| Crystal | Case | Functional | Remark | Initial-state gallium 1s core-electron binding energy minus its mean value in the film without defects [eV] | Initial-state gallium 1s core-electron binding energy minus that of the same atom without the defect [eV] |
|---|---|---|---|---|---|
| amorphous In-Ga-Zn oxide (In:Ga:Zn = 1:4:1) | Ga atom (bonded to 4 O; 2.57 Å from the defect) at interstitial H (charge -1; as a hydroxyl; nearest metals Zn at 2.4 Å, Ga at 2.5 Å, Zn at 2.6 Å, Ga at 2.6 Å and In at 3.1 Å) | r²SCAN | not checked against measurements; a learned potential made the glass; metals trap two of the electrons, and in HSE06 such forms are almost never as stable as charge +1; includes a lasting rearrangement of the glass; without the cell's charged background, about 0.2 eV higher per unit of positive charge; with the core hole its sign may differ | -0.24 | 0.22 |